Computed values

Crystal  System  Theory  Remark  In 3d chemical shift in binding energy, referenced to the average of all In sites in the defect-free film [eV]
In-Zn-O in the amorphous phase (In:Zn at. ratio 2:1)  In atom (neighbours O at 2.16, 2.23, 2.24, 2.27 and 2.29 Å; H at 1.86 Å; nearest metal Zn at 3.16 Å; 1.86 Å from the defect) at an O vacancy holding one H (charge +1; as H on metal; the missing O was bonded to 2 In and 2 Zn; nearest metals Zn at 2.2 Å, Zn at 2.3 Å, In at 2.3 Å, In at 2.6 Å and In at 3.0 Å)  r2SCAN ΔSCF  not checked against measurements; a learned potential made the glass; without the cell's charged background, about 0.2 eV higher per unit of positive charge  -0.08
In-Zn-O in the amorphous phase (In:Zn at. ratio 5:1)  In atom (neighbours O at 2.06, 2.11, 2.13 and 2.17 Å; H at 1.89 Å; nearest metal Zn at 2.99 Å; 1.89 Å from the defect) at an O vacancy holding one H (charge +1; as H on metal; the missing O was bonded to 3 In and 1 Zn; nearest metals In at 2.1 Å, In at 2.2 Å, In at 2.6 Å, Zn at 3.3 Å and In at 3.4 Å)  LAK ΔSCF on r2SCAN geometries  not checked against measurements; a learned potential made the glass; without the cell's charged background, about 0.2 eV higher per unit of positive charge  0.15
amorphous oxide with a metal composition of In:Ga:Zn = 3:2:1  In atom (neighbours O at 2.08, 2.12, 2.13, 2.33 and 2.38 Å; H at 1.93 Å; nearest metal In at 3.12 Å; 1.93 Å from the defect) at an O vacancy holding one H (charge +1; as H on metal; the missing O was bonded to 3 In and 1 Ga; nearest metals In at 2.1 Å, In at 2.3 Å, In at 2.3 Å, Ga at 2.4 Å and Ga at 3.7 Å)  HSE06 ΔSCF on r2SCAN geometries  not checked against measurements; a learned potential made the glass; without the cell's charged background, about 0.2 eV higher per unit of positive charge  0.13